rVV10 run on boron nitride (BN) (Fmm2), +2.25% [001]/[100] shear strain finished: lowest zone-centre optic mode frequency (negative when imaginary) = 748.7 cm⁻¹
LDA run on ZrPdAg (P4/nmm) finished: formation energy = -0.4 eV/atom
PBEsol run on CdZn₃Se₂Te₂ (R3m) finished: bulk modulus K = 52 GPa
HSE06 run on Sc₂AlN₃ (Immm), uniaxial strain ∥ [001]: -1% finished: theoretical lowest direct bandgap = 2.893 eV, E_strain = 1.525 meV atom⁻¹, uniaxial stress σ (positive in tension) = -4.553 GPa
HSE06 run on Pb₄ZnS₃Se₂ (R3m) finished: D_calc = 7.322 g/cm^3, average nearest-neighbor distance = 2.801 Å, unit cell dimension a = 4.142 Å, unit cell dimension c = 52.59 Å, average distance from the Zn site to its 6 nearest neighbors = 2.777 Å
optB88-vdW run on rubidium dichloroiodide (RbICl₂) (P6₃/mmc) finished: hole conductivity effective mass (directional harmonic mean) = 2.095 m0, C11 = 11.01 GPa, C12 = 8.77 GPa, C13 = 11.35 GPa, C33 = 21.05 GPa
PET-OMat-S (machine-learned potential) run on CrAuTe4 (P2/m) (remark: not the ground state) finished: lowest zone-centre optic mode frequency (negative when imaginary) = 48.23 cm⁻¹
PBEsol run on AuAsO₄ (C2/c) (remark: doubtful: it relaxed to a cell whose proportions differ from the given one's by over 8%) finished: bulk modulus K = 26 GPa
HSE06 run on Au2MgZn (P4/mmm), on the lattice of Au2AgZn (remark: without LO-TO splitting) finished: highest Γ-point phonon frequency = 229 cm⁻¹
HSE12s run on CoNiB₂ (Amm2), under an applied pressure of 12 GPa finished: V/N = 7 Å³/atom
r2SCAN run on TaAlRu₃ (Cmcm) finished: average DOS within approximately ±0.2 eV of the Fermi level = 0.517 states/eV per atom
PBEsol run on Na₂ThSnS₄ (P2/m) finished: lowest zone-centre optic mode frequency (negative when imaginary) = 57.08 cm⁻¹, average ε_∞ = 6.779, orientationally averaged refractive index in the long-wavelength limit = 2.604
vdW-DF-cx run on K₂CuIrH₆ (P3̄m1), biaxially strained by -0.5% in the (0001) plane finished: E_strain = 0.119 meV atom⁻¹, mean in-plane stress σ_∥ (positive = tensile) = -0.290 GPa
PBEsol run on palladium (Pd) (Fm3̄m) finished: bulk modulus K = 205 GPa; vs measured: bulk modulus 180.8 GPa (298 K, isothermal)
PET-OMat-S (machine-learned potential) run on NbPd₂ (Immm), under an applied pressure of 2 GPa finished: lowest zone-centre optic mode frequency (negative when imaginary) = 129.9 cm⁻¹
PBEsol run on GaAl₃N₂P₂ (P3m1), biaxially strained by +4.5% in the (0001) plane finished: V/N = 16 Å³/atom